DFT results

## gas-phase reaction SnCl3(OSiH3) → SnCl3 + OSiH3
r²SCAN-D4//PBE0-D3(BJ) results
remark: not checked against measurements
bond dissociation enthalpy at 298 K: 344.8 kJ mol⁻¹

## gas-phase reaction RuF3 → RuF2 + F
ωB97M-V//PBE0-D3(BJ) results
remark: not checked against measurements; spin-orbit coupling is treated only roughly
bond dissociation enthalpy at 298 K: 313.9 kJ mol⁻¹
Gibbs free energy change of the reaction at 298 K and 1 bar: 282 kJ mol⁻¹
Gibbs free energy change of the reaction at 500 K and 1 bar: 260 kJ mol⁻¹
Gibbs free energy change of the reaction at 700 K and 1 bar: 237 kJ mol⁻¹